First-principles data

crystal, space group, system, theory, result
Ag₂CuSn intermetallic, P2₁/m, biaxially strained by -0.75% in the (010) plane, PBEsol, density of electronic states g(E) within roughly 0.2 eV on either side of the Fermi level 0.246 states/eV per atom; strain energy Es 0.868 meV atom⁻¹; half-trace of the in-plane stress tensor (compression negative) -1.029 GPa
Mn₂NiAuSb₂ (manganese nickel gold antimonide), R3m, -, LAK, density of electronic states g(E) within roughly 0.2 eV on either side of the Fermi level 0.192 states/eV per atom; spin polarisation near the Fermi level 76.52 %; largest local magnetic moment (spin contribution) 4.240 μB